Hf3B4 [Immm]
functional: PBEsol + spin-orbit coupling
ω_p: 4.3 eV
root-mean-square Fermi velocity: 0.49 ×10⁶ m/s
density of states at the Fermi level for both spins: 0.34 per eV per atom
electron-phonon interaction constant λ_el-ph: 0.26
electron-phonon coupling parameter for transport: 0.32
λ_tr-weighted median phonon energy: 21 meV

SmRu2B2 [Fddd]
functional: r²SCAN
ω_p: 2.9 eV
root-mean-square Fermi velocity: 0.37 ×10⁶ m/s
density of states at the Fermi level for both spins: 0.33 per eV per atom
electron-phonon interaction constant λ_el-ph: 0.37
electron-phonon coupling parameter for transport: 0.40
λ_tr-weighted median phonon energy: 15 meV

PrZn2Al2 [I4/mmm]
functional: r²SCAN
ω_p: 4.9 eV
root-mean-square Fermi velocity: 0.79 ×10⁶ m/s
electron–phonon coupling-weighted log-average phonon energy ħω_log: 17 meV
coupling-weighted RMS phonon energy: 21 meV
λ⟨ω²⟩: 120 meV²
phonon energy ħω where cumulative λ(ω) reaches λ/2: 15 meV

Hf2S [P63/mmc]
functional: r²SCAN
ω_p: 3.0 eV
root-mean-square Fermi velocity: 0.41 ×10⁶ m/s
density of states at the Fermi level for both spins: 0.39 per eV per atom
electron-phonon interaction constant λ_el-ph: 0.30
electron-phonon coupling parameter for transport: 0.35
λ_tr-weighted median phonon energy: 14 meV

ThRh2B2C [I4/mmm]
functional: PBEsol + spin-orbit coupling
ω_p: 4.3 eV
root-mean-square Fermi velocity: 0.68 ×10⁶ m/s
electron–phonon coupling-weighted log-average phonon energy ħω_log: 23 meV
coupling-weighted RMS phonon energy: 41 meV
λ⟨ω²⟩: 410 meV²
phonon energy ħω where cumulative λ(ω) reaches λ/2: 19 meV

Ca5Cu2Ga [I4/mcm]
functional: r²SCAN
ħω_p,a: 2.5 eV
plasma energy along the c axis: 2.4 eV

ullmannite-type PdSbS
functional: r²SCAN
ω_p: 2.4 eV
root-mean-square Fermi velocity: 0.37 ×10⁶ m/s
density of states at the Fermi level for both spins: 0.33 per eV per atom
electron-phonon interaction constant λ_el-ph: 0.28
electron-phonon coupling parameter for transport: 0.27
λ_tr-weighted median phonon energy: 20 meV

TaNb2Sn [P42/mmc]
functional: PBEsol + spin-orbit coupling
ω_p: 3.2 eV
root-mean-square Fermi velocity: 0.24 ×10⁶ m/s
density of states at the Fermi level for both spins: 1.24 per eV per atom
electron-phonon interaction constant λ_el-ph: 1.36
electron-phonon coupling parameter for transport: 1.39
λ_tr-weighted median phonon energy: 13 meV